{"formula": "intermetallic YNiSn", "sg": "P-62m", "xc": "r²SCAN, from the optical spectrum", "free-carrier plasma energy [eV]": 2.85}
{"formula": "Zr2CdTe", "sg": "Fm-3m", "xc": "r²SCAN+rVV10, from the optical spectrum", "free-carrier plasma energy [eV]": 4.23}
{"formula": "Sr5Ag6Te2 (strontium silver telluride)", "sg": "R-3m", "case": "wavelength: 633, thickness: 10", "xc": "r²SCAN+rVV10, from the optical spectrum", "free-carrier plasma energy [eV]": 3.69}
{"formula": "Pd2In3", "sg": "P-3m1", "xc": "r²SCAN, from the optical spectrum", "free-carrier plasma energy [eV]": 5.81}
{"formula": "intermetallic MgPdZn", "sg": "P4/nmm", "case": "wavelength: 800, thickness: 10", "xc": "PBEsol, from the optical spectrum", "free-carrier plasma energy [eV]": 6.63}
{"formula": "intermetallic Mg2Ag2Al", "sg": "I4mm", "xc": "r²SCAN, from the optical spectrum", "free-carrier plasma energy [eV]": 6.49}
{"formula": "Hg4TaCl6 (mercury tantalum chloride)", "sg": "Cmcm", "xc": "r²SCAN+rVV10, from the optical spectrum", "free-carrier plasma energy [eV]": 3.92}
{"formula": "KTaS2", "sg": "R-3m", "case": "wavelength: 633, thickness: 10", "xc": "r²SCAN, from the optical spectrum", "free-carrier plasma energy [eV]": 3.42}
{"formula": "BaFSbTe3", "sg": "P4/nmm", "xc": "r²SCAN+rVV10, from the optical spectrum", "free-carrier plasma energy [eV]": 7.22}
{"formula": "CaGeSb2", "sg": "P4/mmm", "xc": "r²SCAN, from the optical spectrum", "free-carrier plasma energy [eV]": 7.53}
{"formula": "TiOF (titanium(III) oxyfluoride)", "sg": "Pmmn", "xc": "r²SCAN, from the optical spectrum", "free-carrier plasma energy [eV]": 3.77}
{"formula": "BiN2SbTh2", "sg": "Pccm", "case": "wavelength: 1064, thickness: 10", "xc": "r²SCAN, from the optical spectrum", "free-carrier plasma energy [eV]": 5.71}
{"formula": "Na5Sb4", "sg": "I4/mmm", "xc": "r²SCAN+rVV10, from the optical spectrum", "free-carrier plasma energy [eV]": 6.96}
{"formula": "BiSn2Te2 (bismuth tin telluride)", "sg": "R3m", "xc": "r²SCAN, from the optical spectrum", "free-carrier plasma energy [eV]": 5.74}
{"formula": "BaRu2Sb2 (barium ruthenium antimonide)", "sg": "I4/mmm", "xc": "r²SCAN, from the optical spectrum", "free-carrier plasma energy [eV]": 3.07}
{"formula": "Ti2O3 (titanium sesquioxide)", "sg": "Immm", "xc": "r²SCAN+rVV10, from the optical spectrum", "free-carrier plasma energy [eV]": 4.41}
{"formula": "Po6SrTe2", "sg": "P4/nmm", "case": "wavelength: 350, thickness: 10", "xc": "PBEsol, from the optical spectrum", "free-carrier plasma energy [eV]": 7.36}
{"formula": "Lu2Ni3B6 (lutetium nickel boride)", "sg": "Cmmm", "xc": "r²SCAN, from the optical spectrum", "free-carrier plasma energy [eV]": 3.42}
{"formula": "intermetallic YRh2", "sg": "Fd-3m", "xc": "r²SCAN, from the optical spectrum", "free-carrier plasma energy [eV]": 3.70}
{"formula": "intermetallic BaMg4Cd4", "sg": "I4/mmm", "xc": "r²SCAN+rVV10, from the optical spectrum", "free-carrier plasma energy [eV]": 5.54}
{"formula": "CRu2SiY", "sg": "Cmcm", "case": "wavelength: 633, thickness: 10", "xc": "PBEsol, from the optical spectrum", "free-carrier plasma energy [eV]": 3.40}
{"formula": "ScAlTe (scandium aluminum telluride)", "sg": "P4/nmm", "case": "wavelength: 800, thickness: 10", "xc": "PBEsol, from the optical spectrum", "free-carrier plasma energy [eV]": 4.90}
{"formula": "CHf4N3", "sg": "Pm-3m", "xc": "r²SCAN, from the optical spectrum", "free-carrier plasma energy [eV]": 7.54}
{"formula": "BaPd2P2 (barium palladium phosphide)", "sg": "I4/mmm", "case": "wavelength: 633, thickness: 10", "xc": "r²SCAN, from the optical spectrum", "free-carrier plasma energy [eV]": 4.73}
{"formula": "Ca2Pd4P3", "sg": "I-4m2", "xc": "r²SCAN, from the optical spectrum", "free-carrier plasma energy [eV]": 3.34}
{"formula": "CaLuNi", "sg": "Cmcm", "xc": "r²SCAN, from the optical spectrum", "free-carrier plasma energy [eV]": 3.42}
{"formula": "intermetallic HfIrSn4", "sg": "P4/nbm", "xc": "r²SCAN, from the optical spectrum", "free-carrier plasma energy [eV]": 3.47}
{"formula": "intermetallic BaMgHg", "sg": "P4/nmm", "xc": "r²SCAN, from the optical spectrum", "free-carrier plasma energy [eV]": 4.07}
{"formula": "CaMg7B2 (calcium magnesium boride)", "sg": "P3m1", "case": "wavelength: 564, thickness: 10", "xc": "PBEsol, from the optical spectrum", "free-carrier plasma energy [eV]": 5.02}
{"formula": "Ti5ZnSb3 (titanium zinc antimonide)", "sg": "P63/mcm", "xc": "r²SCAN, from the optical spectrum", "free-carrier plasma energy [eV]": 2.32}
{"formula": "RbTh2Se6 (rubidium thorium selenide)", "sg": "Immm", "xc": "r²SCAN+rVV10, from the optical spectrum", "free-carrier plasma energy [eV]": 3.90}
{"formula": "CaF2-type Ga2Pt", "case": "wavelength: 633, thickness: 10", "xc": "PBEsol, from the optical spectrum", "free-carrier plasma energy [eV]": 8.26}